Calculated properties

| compound | system | method | remark | core-level Zr 3d5/2 binding energy (from the vacuum level of the adsorbate-free surface, calibrated to one measured line) [eV] |
|---|---|---|---|---|
| hydroxylated monoclinic ZrO2(-111), with 4.5 bridging OH per nm² | surface Zr atom (bonded to 7 O; 1.6 Å below the adsorbate-free surface's top heavy atom) beside intact adsorbed acetone, coverage 0.75 per nm² | PBEsol ΔSCF on r2SCAN+rVV10 geometries | its lab check passed, but had no case like this; its calibration, in a metal, may not carry over; a bond of the surface opens; less sure for a transition metal in a compound | 185.55 |